Task: estimate the DFT (r2SCAN) result for Ag3Au4In in I4/mmm, no. 139.
Answer: unscreened plasma energy of free electrons 7.53 eV, least unscreened plasma energy over polarisations 6.47 eV, plasmonic quality −ε1/ε2 at 633 nm 2.4, sunlight absorbed by an opaque piece 17 %, daylight through a 10 nm film 42 % and width of hyperbolic range 0.00 eV